Simulation summary

Compound & System & Theory & Remark & Base-10 logarithm of the equilibrium fractional coverage of the intact adsorbate at 250 °C, without reactions \\
\hline
amorphous SiO$_{2}$ surface with an OH density of 4.1 nm⁻² & W(CO)6 adsorbed, 1.45 nm² cell, gas at 10 Pa & transition-state theory on ωB97M-V//r2SCAN+rVV10 & not checked against measurements; one patch of a glass that a learned potential made; the slab has a lower form & -7.0 \\